## MgO, N$_{\mathrm{O}}$-Vac$_{\mathrm{Mg}}$, charge -1, spin 1, about C2v symmetry, nucleus: Mg with 5 O at 2.03 to 2.15 Å and 1 N at 2.19 Å, 2.19 Å from the atom with the most spin, mean of 4 alike
DD-PBE0 on HSE06 geometries results
remark: the isotropic part lacks core polarization
²⁵Mg Fermi contact term a$_{iso}$: 1.31 MHz
²⁵Mg axial hyperfine parameter b (A∥ = a + 2b): -0.57 MHz

## antiferrodistortive SrTiO$_3$, F$_{\mathrm{O}}$-Mg$_{\mathrm{Ti}}$, charge 0, spin 1/2, on the O site with 4 Sr and 2 Ti at a mean 2.49 Å, about C1 symmetry, nucleus: Mg with 5 O at 1.99 to 2.04 Å and 1 F at 2.02 Å, part of the defect, 2.04 Å from the atom with the most spin
PBEsol on HSE06 geometries results
remark: this charge is never the stable one; some of the distortion may be the host's own; the isotropic part lacks core polarization
²⁵Mg Fermi contact term a$_{iso}$: 1.59 MHz
²⁵Mg axial hyperfine parameter b (A∥ = a + 2b): -0.15 MHz

## AlN, Mg$_{\mathrm{Al}}$-Zr$_{\mathrm{Al}}$, charge +1, spin 1/2, about Cs symmetry, nucleus: Mg with 4 N at 1.99 to 2.18 Å, part of the defect, 2.18 Å from the atom with the most spin
DD-PBE0 on HSE06 geometries results
remark: the isotropic part lacks core polarization
²⁵Mg Fermi contact term a$_{iso}$: 7.58 MHz
²⁵Mg axial hyperfine parameter b (A∥ = a + 2b): -2.19 MHz

## Si, Mg$_{\mathrm{i}}$, charge +1, spin 1/2, about Td symmetry, nucleus: Mg with 10 Si at 2.50 to 2.78 Å, part of the defect and with the most spin
DFT-HSE06 results
remark: probably depends on the cell's size; sensitive to the k-mesh; the isotropic part lacks core polarization
²⁵Mg Fermi contact term a$_{iso}$: -97.5 MHz
²⁵Mg axial hyperfine parameter b (A∥ = a + 2b): 0.00 MHz

## rutile TiO$_2$ in P4$_2$/mnm, No. 136, Al$_{\mathrm{Ti}}$-Mg$_{\mathrm{Ti}}$, charge 0, spin 1/2, about C1 symmetry, nucleus: Mg with 6 O at 1.99 to 2.29 Å, part of the defect, 2.98 Å from the atom with the most spin
r2SCAN on HSE06 geometries results
remark: a lower, rearranged state exists; the isotropic part lacks core polarization
²⁵Mg Fermi contact term a$_{iso}$: 0.16 MHz
²⁵Mg axial hyperfine parameter b (A∥ = a + 2b): -0.41 MHz

## alpha-quartz SiO$_2$, Mg$_{\mathrm{Si}}$-S$_{\mathrm{O}}$, charge -1, spin 1/2, about C1 symmetry, nucleus: Mg with 3 O at 1.83 to 1.89 Å and 1 S at 2.53 Å, part of the defect, 2.53 Å from the atom with the most spin
r2SCAN on HSE06 geometries results
remark: the isotropic part lacks core polarization
²⁵Mg Fermi contact term a$_{iso}$: 1.38 MHz
²⁵Mg axial hyperfine parameter b (A∥ = a + 2b): -0.09 MHz

## sapphire (Al$_2$O$_3$), Mg$_{\mathrm{Al}}$-Zn$_{\mathrm{Al}}$, charge 0, spin 1, about C1 symmetry, nucleus: Mg with 6 O at 1.93 to 2.07 Å, part of the defect, 1.99 Å from the atom with the most spin
DD-PBE0 on HSE06 geometries results
remark: the isotropic part lacks core polarization
²⁵Mg Fermi contact term a$_{iso}$: 1.92 MHz
²⁵Mg axial hyperfine parameter b (A∥ = a + 2b): 0.14 MHz

## cubic BN, C$_{\mathrm{N}}$-Mg$_{\mathrm{B}}$, charge -1, spin 1/2, about C3v symmetry, nucleus: Mg with 3 N at 1.83 Å and 1 C at 1.88 Å, part of the defect, 1.88 Å from the atom with the most spin
PBEsol on HSE06 geometries results
remark: the isotropic part lacks core polarization
²⁵Mg Fermi contact term a$_{iso}$: -29.6 MHz
²⁵Mg axial hyperfine parameter b (A∥ = a + 2b): -6.68 MHz

## 4H-SiC in P6$_3$mc, No. 186, Mg$_{\mathrm{Si}}$-Mg$_{\mathrm{Si}}$, 4H polytype, charge +1, spin 5/2, on the hexagonal site of Si and the quasi-cubic site of Si, about Cs symmetry, nucleus: Mg with 4 C at 2.08 to 2.13 Å, part of the defect, 2.08 Å from the atom with the most spin, mean of 2 alike
r2SCAN on HSE06 geometries results
remark: the isotropic part lacks core polarization
²⁵Mg Fermi contact term a$_{iso}$: 2.95 MHz
²⁵Mg axial hyperfine parameter b (A∥ = a + 2b): 0.42 MHz

## bixbyite In$_2$O$_3$ in Ia$\bar{3}$, No. 206, Al$_{\mathrm{In}}$-Mg$_{\mathrm{In}}$, charge 0, spin 1/2, on the In site with 6 O at a mean 2.18 Å and the In site with 6 O at a mean 2.19 Å, about C1 symmetry, nucleus: Mg with 5 O at 2.01 to 2.28 Å, part of the defect, 2.6 Å from the atom with the most spin
DD-PBE0 on HSE06 geometries results
remark: a lower, rearranged state exists; the isotropic part lacks core polarization
²⁵Mg Fermi contact term a$_{iso}$: 3.66 MHz
²⁵Mg axial hyperfine parameter b (A∥ = a + 2b): -0.16 MHz

## diamond (C), Be$_{\mathrm{C}}$-Mg$_{\mathrm{C}}$, charge -1, spin 1/2, about Cs symmetry, nucleus: Mg with 1 Be at 1.91 Å and 8 C at 1.94 to 2.57 Å, part of the defect, 2.01 Å from the atom with the most spin
PBEsol on HSE06 geometries results
remark: the isotropic part lacks core polarization
²⁵Mg Fermi contact term a$_{iso}$: 3.67 MHz
²⁵Mg axial hyperfine parameter b (A∥ = a + 2b): -3.11 MHz

## β-Si$_3$N$_4$, Mg$_{\mathrm{Si}}$-P$_{\mathrm{Si}}$, charge +1, spin 1, about C1 symmetry, nucleus: Mg with 4 N at 1.91 to 1.98 Å, part of the defect, 1.98 Å from the atom with the most spin
DFT-HSE06 results
remark: the isotropic part lacks core polarization
²⁵Mg Fermi contact term a$_{iso}$: 3.26 MHz
²⁵Mg axial hyperfine parameter b (A∥ = a + 2b): 0.11 MHz

## monoclinic ZrO$_2$, Mg$_{\mathrm{Zr}}$-N$_{\mathrm{O}}$, charge 0, spin 1/2, on the O site with 3 Zr at a mean 2.09 Å, about C1 symmetry, nucleus: Mg with 6 O at 2.01 to 2.30 Å and 1 N at 2.39 Å, part of the defect, 2.39 Å from the atom with the most spin
PBEsol on HSE06 geometries results
remark: the isotropic part lacks core polarization
²⁵Mg Fermi contact term a$_{iso}$: 1.26 MHz
²⁵Mg axial hyperfine parameter b (A∥ = a + 2b): -0.24 MHz

## monoclinic Ga$_2$O$_3$, Mg$_{\mathrm{Ga}}$-Mg$_{\mathrm{Ga}}$, charge +1, spin 3/2, on the Ga site with 6 O at a mean 2.00 Å and the Ga site with 6 O at a mean 2.00 Å, about C1 symmetry, nucleus: Mg with 6 O at 2.01 to 2.15 Å, part of the defect, 3.58 Å from the atom with the most spin
r2SCAN on HSE06 geometries results
remark: the isotropic part lacks core polarization
²⁵Mg Fermi contact term a$_{iso}$: 0.63 MHz
²⁵Mg axial hyperfine parameter b (A∥ = a + 2b): -0.04 MHz

## GaP, Cd$_{\mathrm{Ga}}$-Mg$_{\mathrm{Ga}}$, charge -1, spin 1/2, about Cs symmetry, nucleus: Mg with 4 P at 2.45 to 2.49 Å, part of the defect, 2.49 Å from the atom with the most spin
DFT-HSE06 results
remark: the isotropic part lacks core polarization
²⁵Mg Fermi contact term a$_{iso}$: 2.61 MHz
²⁵Mg axial hyperfine parameter b (A∥ = a + 2b): -0.95 MHz

## ferroelectric orthorhombic HfO$_2$, Mg$_{\mathrm{Hf}}$-Si$_{\mathrm{Hf}}$, charge -1, spin 1/2, about C1 symmetry, nucleus: Mg with 6 O at 2.03 to 2.40 Å, part of the defect, 2.84 Å from the atom with the most spin
DD-PBE0 on HSE06 geometries results
remark: this charge is never the stable one; the electron may be partly the host's own; the isotropic part lacks core polarization
²⁵Mg Fermi contact term a$_{iso}$: 0.54 MHz
²⁵Mg axial hyperfine parameter b (A∥ = a + 2b): -0.16 MHz

## HfZrO4 in Pc, C on O's site next to Mg on Hf's site, polar orthorhombic phase, Hf and Zr in alternate (001) planes, charge -1, spin 1/2, on the O site with 2 Hf and 1 Zr at a mean 2.11 Å, about C1 symmetry, nucleus: Mg with 6 O at 1.96 to 2.44 Å and 1 C at 2.33 Å, part of the defect, 2.33 Å from the atom with the most spin
r2SCAN on HSE06 geometries results
remark: the isotropic part lacks core polarization
²⁵Mg Fermi contact term a$_{iso}$: 2.29 MHz
²⁵Mg axial hyperfine parameter b (A∥ = a + 2b): -0.46 MHz